## trigonal AgS2Sc in P-3m1, (10-12) facet, S termination above AgSc
r²SCAN results
shift of the outer S atoms toward the vacuum, relative to the slab midplane: -0.02 angstrom

## orthorhombic As2Ca5Sb2 in Cmce, (110) facet, a half-occupied layer of Ca termination above Ca and Sb
r2SCAN+rVV10 results
shift of the outer Ca atoms toward the vacuum, relative to the slab midplane: 0.01 angstrom

## triclinic BaCaO4 in P-1, (110) facet, O termination above O and BaCa
r²SCAN results
shift of the outer O atoms toward the vacuum, relative to the slab midplane: -0.06 angstrom

## orthorhombic SiTa in Immm, (101) facet, Ta termination above 2 Si
r²SCAN results
shift of the outer Ta atoms toward the vacuum, relative to the slab midplane: -0.34 angstrom

## trigonal CaCo2F6 in P-31m, (10-10) facet, CoF2 termination above CaF2
r2SCAN+U results
shift of the outer Co atoms toward the vacuum, relative to the slab midplane: -0.10 angstrom
shift of the outer F atoms toward the vacuum, relative to the slab midplane: 0.01 angstrom

## orthorhombic O7Sr2Ta2 in Cmcm, (100) facet, O7Sr2Ta2 termination above O7Sr2Ta2
r²SCAN results
shift of the outer Sr atoms toward the vacuum, relative to the slab midplane: -0.13 angstrom
shift of the outer Ta atoms toward the vacuum, relative to the slab midplane: -0.12 angstrom

## rhombohedral AlRu3Sc4 in R-3m, (0001) facet, a half-occupied layer of Al termination above Sc
r²SCAN results
shift of the outer Al atoms toward the vacuum, relative to the slab midplane: -0.34 angstrom

## hexagonal AuInYb in P-62m, (10-10) facet, a half-occupied layer of AuInYb termination above In
r²SCAN results
shift of the outer Yb atoms toward the vacuum, relative to the slab midplane: -0.24 angstrom
shift of the outer Au atoms toward the vacuum, relative to the slab midplane: -0.26 angstrom
shift of the outer In atoms toward the vacuum, relative to the slab midplane: 0.18 angstrom

## rhombohedral PbSb2Te4 in R-3m, (10-110) facet, Te termination above Sb
r2SCAN+rVV10 results
shift of the outer Te atoms toward the vacuum, relative to the slab midplane: -0.10 angstrom

## CaB2O(OH)6·2H2O in P-1, (011) surface, ending in H over H
r2SCAN+rVV10 results
shift of the outer H atoms toward the vacuum, relative to the slab midplane: -0.02 angstrom

## L10 IrTi, (101) facet, IrTi termination above IrTi
r²SCAN results
shift of the outer Ir atoms toward the vacuum, relative to the slab midplane: -0.19 angstrom
shift of the outer Ti atoms toward the vacuum, relative to the slab midplane: 0.07 angstrom

## FeSO4 in Pnma, (110) surface, ending in O over O
r2SCAN+U results
shift of the outer O atoms toward the vacuum, relative to the slab midplane: 0.05 angstrom

## hexagonal AgGdSi in P-62m, (10-10) facet, a half-occupied layer of AgGdSi termination above Ag
r²SCAN results
shift of the outer Gd atoms toward the vacuum, relative to the slab midplane: -0.09 angstrom
shift of the outer Ag atoms toward the vacuum, relative to the slab midplane: -0.31 angstrom
shift of the outer Si atoms toward the vacuum, relative to the slab midplane: -0.02 angstrom

## monoclinic BiIO3Te in P21/c, (210) facet, Bi termination above BiTeO2
r2SCAN+rVV10 results
shift of the outer Bi atoms toward the vacuum, relative to the slab midplane: -0.30 angstrom

## rhombohedral AlGa3O6 in R-3, (10-11) facet, AlO termination above O
r²SCAN results
shift of the outer Al atoms toward the vacuum, relative to the slab midplane: -0.41 angstrom
shift of the outer O atoms toward the vacuum, relative to the slab midplane: -0.07 angstrom

## monoclinic CrSe4Te in P2/m, (100) facet, Se termination above Se and CrTe
r2SCAN+rVV10 results
shift of the outer Se atoms toward the vacuum, relative to the slab midplane: 0.01 angstrom

## ThCr2Si2-type SrPd2Sb2 in I4/mmm, (101) surface, ending in half a plane of Sr over Pd
r²SCAN results
shift of the outer Sr atoms toward the vacuum, relative to the slab midplane: -0.40 angstrom

## HoPd2Sn in Fm-3m, (111) surface, ending in half a plane of Sn over Pd
r²SCAN results
shift of the outer Sn atoms toward the vacuum, relative to the slab midplane: -0.18 angstrom

## orthorhombic CoCuF4 in Cmmm, (110) facet, a half-occupied layer of Cu termination above F
r2SCAN+U results
shift of the outer Cu atoms toward the vacuum, relative to the slab midplane: -0.88 angstrom

## rhombohedral Al13Fe3 in R3c, (11-20) facet, a half-occupied layer of Al termination above 2 Al
r²SCAN results
shift of the outer Al atoms toward the vacuum, relative to the slab midplane: -0.14 angstrom

## orthorhombic Dy2S5Zr in Pnma, (100) facet, a half-occupied layer of Zr2S2 termination above 2 S
r²SCAN results
shift of the outer S atoms toward the vacuum, relative to the slab midplane: -0.03 angstrom
shift of the outer Zr atoms toward the vacuum, relative to the slab midplane: -0.57 angstrom

## PbZrF6 in Cmme, (111) surface, ending in half a plane of F over F, half a plane of F and Pb
r²SCAN results
shift of the outer F atoms toward the vacuum, relative to the slab midplane: -0.04 angstrom

## rhombohedral Bi3Te4 in R-3m, (0001) facet, Te termination above Bi
r2SCAN+rVV10 results
shift of the outer Te atoms toward the vacuum, relative to the slab midplane: 0.03 angstrom

## hexagonal GdInZn in P63/mmc, (10-10) facet, ZnIn termination above 2 Gd
r²SCAN results
shift of the outer Zn atoms toward the vacuum, relative to the slab midplane: 0.04 angstrom
shift of the outer In atoms toward the vacuum, relative to the slab midplane: 0.13 angstrom